DFT results

Crystal  Symmetry  Functional  Energy relative to the rutile structure [meV/atom]
fluorite-type MgF2  Fm-3m  RPA@r2SCAN  152.8